Computed values

Crystal; Space group; System; Theory; Remark; Result; experimental value
monoclinic AuPTe; Cm, #8; +2.4% [010] uniaxial strain; PBEsol; doubtful; ⟨vF⟩ 6.448 10⁵ m/s; -
cubic zirconium dodecaboride (ZrB₁₂); Fm3̄m, #225; +2.4% isotropic strain within the (111) plane; HSE06; -; calculated band gap Eg 0.00 eV; unstrained ZrB12 (Fm-3m): band gap = 0 eV (a metal, no gap)
trigonal Y₄SnS₇; P3̄m1, #164; -; r2SCAN+rVV10; -; mh* (harmonic average over directions) 1.356 m_0; -
orthorhombic Ga₂Mg₅La; Immm, #71; -; PBEsol; -; near-Fermi-level density of states (DOS, window half-width ≈ 0.2 eV) 0.405 states/eV per atom; -